According to LDA on rescaled PBEsol geometries, the surface step with line direction [001] on the (110) plane of NiAl in Pm-3m (unreconstructed, one layer high, from the vicinal (320) surface with terraces 10.1 Å wide, second lowest-energy edge termination in PBEsol at midway chemical potentials, whose least coordinated atom is Ni with 8 neighbours, with 0.5 fewer Al atoms per period than the crystal and its terraces would have) (remark: such dipoles came out smaller than the few measured ones) has a step-edge dipole p_step per unit cell along the step (positive if the work function drops) of 0.076 D. According to r2SCAN+rVV10 on rescaled PBEsol geometries, the surface step with line direction [010] on the (100) plane of Cu in Fm-3m (unreconstructed, one layer high, from the vicinal (301) surface with terraces 5.3 Å wide) (remark: such dipoles came out smaller than the few measured ones) has a step-edge dipole p_step per unit cell along the step (positive if the work function drops) of 0.081 D. According to r2SCAN+rVV10 on rescaled PBEsol geometries, the type A step (close-packed edge, {100}-type riser) between (111) terraces of Ir in Fm-3m (unreconstructed, one layer high, from the vicinal (223) surface with terraces 11.0 Å wide) (remark: such dipoles came out smaller than the few measured ones) has a step-edge dipole p_step per unit cell along the step (positive if the work function drops) of 0.133 D. At the RPBE on rescaled PBEsol geometries level, the step along the [-12-10] direction, of the type produced by an offcut toward (0001), on the (10-11)-oriented surface of Ru in P6_3/mmc (unreconstructed, terrace ending in a close pair of planes, one layer high, from the vicinal (30-34) surface with terraces 15.6 Å wide, second lowest-energy edge termination in PBEsol, whose least coordinated atom is Ru with 7 neighbours) (remark: such dipoles came out smaller than the few measured ones) shows a step-edge dipole p_step per unit cell along the step (positive if the work function drops) of 0.186 D. At the r2SCAN+rVV10 on rescaled PBEsol geometries level, the step along [010] on the (100) surface of Al in Fm-3m (unreconstructed, one layer high, from the vicinal (501) surface with terraces 10.0 Å wide) (remark: rough, as it depends on the slab's thickness; such dipoles came out smaller than the few measured ones) shows a step-edge dipole p_step per unit cell along the step (positive if the work function drops) of 0.073 D. According to RPBE on rescaled PBEsol geometries, the surface step with line direction [1-11] on the (110) plane of MoSi2 (C11b structure, unreconstructed, one layer high, from the vicinal (2 1 -1) surface with terraces 5.9 Å wide, third lowest-energy edge termination in PBEsol at midway chemical potentials, whose least coordinated atom is Mo with 5 neighbours, with 1 fewer Si atom per period than the crystal and its terraces would have) (remark: such dipoles came out smaller than the few measured ones) has a step-edge dipole p_step per unit cell along the step (positive if the work function drops) of 0.380 D. According to LDA on rescaled PBEsol geometries, the step along [001] on the (110) surface of WSi2 (C11b structure, unreconstructed, one layer high, from the vicinal (530) surface with terraces 9.1 Å wide) (remark: such dipoles came out smaller than the few measured ones) has a step-edge dipole p_step per unit cell along the step (positive if the work function drops) of -0.467 D. At the PBEsol level, the step along [011] on the Al-terminated (100) surface of RuAl in Pm-3m (unreconstructed, one layer high, from the vicinal (5 -1 1) surface with terraces 10.5 Å wide, third lowest-energy edge termination in PBEsol at midway chemical potentials, whose least coordinated atom is Al with 7 neighbours, with 1 fewer Al atom per period than the crystal and its terraces would have) (remark: such dipoles came out smaller than the few measured ones) shows a step-edge dipole p_step per unit cell along the step (positive if the work function drops) of -0.895 D. According to LDA on rescaled PBEsol geometries, the surface step with line direction [1-11] on the (110) plane of Mo in Im-3m (unreconstructed, one layer high, from the vicinal (5 4 -1) surface with terraces 11.5 Å wide) (remark: such dipoles came out smaller than the few measured ones) has a step-edge dipole p_step per unit cell along the step (positive if the work function drops) of 0.151 D. According to RPBE on rescaled PBEsol geometries, the type-B ledge (close-packed, with a triangular microfacet as its riser) on the (111)-oriented surface of NiSi2 (fluorite structure, unreconstructed, terrace ending in a whole Si-Ni-Si layer, one layer high, from the vicinal (221) surface with terraces 11.0 Å wide, third lowest-energy edge termination in PBEsol at midway chemical potentials, whose least coordinated atom is Si with 4 neighbours, with 1 more Si atom per period than the crystal and its terraces would have) (remark: such dipoles came out smaller than the few measured ones) has a step-edge dipole p_step per unit cell along the step (positive if the work function drops) of -0.302 D. At the PBEsol level, the A step, running along a close-packed direction and exposing a square microfacet, on N-terminated (111) terraces of TiN in Fm-3m (unreconstructed, one layer high, from the vicinal (223) surface with terraces 12.0 Å wide, second lowest-energy edge termination in PBEsol at midway chemical potentials, whose least coordinated atom is Ti with 3 neighbours, with 1.3 fewer N atoms per period than the crystal and its terraces would have) (remark: such dipoles came out smaller than the few measured ones) shows a step-edge dipole p_step per unit cell along the step (positive if the work function drops) of 2.105 D. According to PBEsol, the surface step with line direction [1-10] on the (110) plane of Ag in Fm-3m (unreconstructed, one layer high, from the vicinal (7 7 -1) surface with terraces 14.2 Å wide) (remark: rough, as it depends on the slab's thickness; such dipoles came out smaller than the few measured ones) has a step-edge dipole p_step per unit cell along the step (positive if the work function drops) of 0.001 D. According to PBEsol, the type-B ledge (close-packed, with a triangular microfacet as its riser) on the (111)-oriented surface of Al3Sc (L12 structure, unreconstructed, one layer high, from the vicinal (332) surface with terraces 13.3 Å wide, lowest-energy edge termination in PBEsol at midway chemical potentials, whose least coordinated atom is Al with 7 neighbours, with 0.33 fewer Sc atoms per period than the crystal and its terraces would have) (remark: such dipoles came out smaller than the few measured ones) has a step-edge dipole p_step per unit cell along the step (positive if the work function drops) of 0.288 D. At the r2SCAN+rVV10 on rescaled PBEsol geometries level, the type-B ledge (close-packed, with a triangular microfacet as its riser) on the (111)-oriented surface of Rh in Fm-3m (unreconstructed, one layer high, from the vicinal (553) surface with terraces 10.0 Å wide) (remark: run without spin, though a magnetic state lies lower; such dipoles came out smaller than the few measured ones) shows a step-edge dipole p_step per unit cell along the step (positive if the work function drops) of 0.208 D. At the r2SCAN+rVV10 on rescaled PBEsol geometries level, the type-B ledge (close-packed, with a triangular microfacet as its riser) on the (111)-oriented surface of CoSi2 (fluorite structure, unreconstructed, terrace ending in a whole Si-Co-Si layer, one layer high, from the vicinal (331) surface with terraces 7.6 Å wide, second lowest-energy edge termination in PBEsol at midway chemical potentials, whose least coordinated atom is Si with 4 neighbours, with 1 more Si atom per period than the crystal and its terraces would have) (remark: rough, as it depends on the slab's thickness; such dipoles came out smaller than the few measured ones) shows a step-edge dipole p_step per unit cell along the step (positive if the work function drops) of -0.069 D. At the PBEsol level, the step along [1-10] on the (110) surface of W in Im-3m (unreconstructed, one layer high, from the vicinal (5 5 -2) surface with terraces 7.9 Å wide) (remark: such dipoles came out smaller than the few measured ones) shows a step-edge dipole p_step per unit cell along the step (positive if the work function drops) of 0.444 D. According to RPBE on rescaled PBEsol geometries, the surface step with line direction [001] on the (110) plane of Ta in Im-3m (unreconstructed, one layer high, from the vicinal (210) surface with terraces 7.0 Å wide) (remark: such dipoles came out smaller than the few measured ones) has a step-edge dipole p_step per unit cell along the step (positive if the work function drops) of 0.447 D.